Calculated properties

## N2 adsorbed on Rh(211) precovered with 9.4 NH per nm², 1.07 nm² cell
rev-vdW-DF2 results
net QTAIM charge on the adsorbate: -0.24 e
ΔWF on adsorption: 0.15 eV
maximum harmonic vibrational wavenumber of the adsorbate: 2117 cm^-1

## SiHCl2* on PF3-precovered Si-terminated t-MoSi2(112) (4.0 PF3 per nm²), 1.24 nm² surface supercell
rev-vdW-DF2 results
remark: an adsorbed state may be short-lived; the layer has a lower arrangement that the search missed; the search may have missed a lower arrangement of the layer
net QTAIM charge on the adsorbate: -0.16 e
ΔWF on adsorption: 0.17 eV
maximum harmonic vibrational wavenumber of the adsorbate: 2117 cm^-1

## W(CH3)6(ads) on Si-terminated t-WSi2(112) (Cl precoverage = 6.4 nm⁻²), 1.24 nm² surface supercell
rev-vdW-DF2 results
remark: the surface itself rearranges; an adsorbed state may be short-lived; only a state on top of the layer, and a chemisorbed one may have been missed; the layer has a lower arrangement that the search missed; may include a further rebuilding of the surface
net QTAIM charge on the adsorbate: 0.00 e
ΔWF on adsorption: 0.20 eV
maximum harmonic vibrational wavenumber of the adsorbate: 3051 cm^-1

## CHCHCH adsorbed on Ni-terminated δ-Ni2Si(100) (axes b < a < c) precovered with 15.3 Si per nm², 1.05 nm² surface supercell
rev-vdW-DF2 results
net QTAIM charge on the adsorbate: -1.90 e
ΔWF on adsorption: -0.20 eV
maximum harmonic vibrational wavenumber of the adsorbate: 3028 cm^-1

## Ni(CO)2 on Al-terminated NiAl(100)
rev-vdW-DF2 results
net QTAIM charge on the adsorbate: -1.75 e
ΔWF on adsorption, 1.0 nm² per adsorbate: 0.46 eV
maximum harmonic vibrational wavenumber of the adsorbate: 1960 cm^-1

## SiH2Cl2 on the Si-terminated (110) surface of Mo3Si precovered with 5.9 I/nm², 1.35 nm² surface supercell
rev-vdW-DF2 results
remark: an adsorbed state may be short-lived
net QTAIM charge on the adsorbate: -0.02 e
ΔWF on adsorption: -0.17 eV
maximum harmonic vibrational wavenumber of the adsorbate: 2215 cm^-1

## acetic acid adsorbed on fluorinated bixbyite In2O3(111), with 10.1 F per nm², associative (non-dissociative) adsorption at 0.56 nm⁻²
r2SCAN+rVV10 results
remark: one of several forms of this termination
net atoms-in-molecules (Bader) charge on the adsorbate: 0.06 e
shift in the local vacuum level above the surface upon adsorption: -0.47 eV

## CH3COOH adsorbed on clean TaC(100), associative (non-dissociative) adsorption at 0.78 nm⁻²
r2SCAN+rVV10 results
net atoms-in-molecules (Bader) charge on the adsorbate: -0.72 e
adsorbate-induced work-function shift, Δφ: -0.07 eV

## MeOH adsorbed on fluorinated monoclinic ZrO2(001), with 7.5 bridging F per nm², associative (non-dissociative) adsorption at 0.93 nm⁻²
r2SCAN+rVV10 results
net atoms-in-molecules (Bader) charge on the adsorbate: 0.06 e
shift in the local vacuum level above the surface upon adsorption: -0.59 eV

## NiCl2 on Ni/Si-terminated NiSi(111) with 2.6 preadsorbed H atoms/nm², 1.16 nm² surface supercell
rev-vdW-DF2 results
remark: the layer rearranges into a higher form than its reference, and a lower one may exist; it may split as it lands
net QTAIM charge on the adsorbate: -1.05 e
ΔWF on adsorption: 0.21 eV
maximum harmonic vibrational wavenumber of the adsorbate: 291 cm^-1

## N2H4 on Me-amd-precovered Ru(10-15) (2.4 Me-amd/nm²), 1.69 nm² cell, Me-amd: N,N'-dimethylacetamidinate
rev-vdW-DF2 results
net QTAIM charge on the adsorbate: 0.18 e
ΔWF on adsorption: -0.24 eV
maximum harmonic vibrational wavenumber of the adsorbate: 3363 cm^-1

## CH3 on Al-terminated Al3Ti(110) with 3.6 preadsorbed N(CH3)2 per nm², 1.4 nm² surface supercell
rev-vdW-DF2 results
net QTAIM charge on the adsorbate: -0.74 e
ΔWF on adsorption: 0.12 eV
maximum harmonic vibrational wavenumber of the adsorbate: 2995 cm^-1

## Ti(CH2)Cl3 adsorbed on Si/Ti-terminated C54-TiSi2(131) (axes a < b < c)
rev-vdW-DF2 results
remark: some starts fell apart, so it may be short-lived
net QTAIM charge on the adsorbate: -1.69 e
ΔWF on adsorption, 1.11 nm² per adsorbate: 0.26 eV
maximum harmonic vibrational wavenumber of the adsorbate: 2989 cm^-1

## Cu(CH3N(CH3)CH2C(CH3)O)(dmap) adsorbed on Al/Cu-terminated θ-CuAl2(101), dmap: 1-dimethylamino-2-propoxide
rev-vdW-DF2 results
remark: a bond is so stretched that an adsorbate may be little more than its pieces
net QTAIM charge on the adsorbate: -2.34 e
ΔWF on adsorption, 1.88 nm² per adsorbate: -1.32 eV
maximum harmonic vibrational wavenumber of the adsorbate: 3128 cm^-1

## O3 on CH2CHCH2/Ir(111) at a precoverage of 2.9 CH2CHCH2/nm², 1.03 nm² surface supercell
rev-vdW-DF2 results
remark: an adsorbed state may be short-lived; it may split as it lands
net QTAIM charge on the adsorbate: -0.94 e
ΔWF on adsorption: 0.45 eV
maximum harmonic vibrational wavenumber of the adsorbate: 756 cm^-1

## RuCp2 adsorbed on a free monolayer of MoSe2, coverage 0.66 per nm², intact
r2SCAN+rVV10 results
net atoms-in-molecules (Bader) charge on the adsorbate: -0.01 e
shift in the local vacuum level above the surface upon adsorption: -0.12 eV